Computed values

Within r2SCAN, LiYbYWO<sub>6</sub> (P2<sub>1</sub>) is found to have a bulk modulus of 123 GPa. The (011) face of Ba<sub>6</sub>ZnSnO<sub>2</sub> (Amm2) was studied in r2SCAN (remark: on the first side of (011), with the saddle 0.25 eV below the gas), where its r2SCAN NH<sub>3</sub>(g) dissociative chemisorption barrier equals 0.00 eV. Bi<sub>2</sub>TeS<sub>2</sub> (R3m) was studied in r2SCAN+rVV10, where its density ρ equals 7.03 g/cm³, its decomposition energy (negative if stable) equals 21 meV per atom and its cohesive energy of the solid equals 3.13 eV/atom. Within r2SCAN, Zr<sub>5</sub>AgIn<sub>2</sub> (Cmmm) is found to have a bulk modulus of 99 GPa. Within HSE06, CsKIn2F6 (Pmn21) is found to have a calculated E<sub>g</sub> (direct) of 4.31 eV and a bandgap calculated with spin–orbit coupling (SOC) of 4.30 eV. Within r2SCAN, Co<sub>3</sub>Rh<sub>2</sub>Pd<sub>4</sub> (C2/m) is found to have a magnetic moment of 1.10 Bohr magnetons per atom. PbLu<sub>6</sub>Bi<sub>9</sub>Te<sub>24</sub> (Cm) was studied in r2SCAN+rVV10, where its bulk modulus equals 30 GPa. Within r2SCAN, the (210) face of Ca<sub>6</sub>HfO<sub>8</sub> (Fm-3m) is found to have an E<sub>surf</sub> of 1.34 J m⁻². The (111) face of MgTiPd<sub>2</sub> (Fm-3m) was studied in r2SCAN, where its E<sub>surf</sub> equals 1.54 J m⁻². Within r2SCAN, the (211) face of Heusler Ni<sub>2</sub>ZnGe (no spin) is found to have an E<sub>surf</sub> of 1.38 J m⁻². Zn<sub>2</sub>Al<sub>2</sub>S<sub>5</sub> (P2<sub>1</sub>) was studied in HSE06, where its calculated energy gap equals 4.27 eV. Pd<sub>18</sub>P<sub>23</sub>S<sub>13</sub> (P1) was studied in r2SCAN, where its shear modulus equals 30 GPa and its E-modulus equals 78 GPa.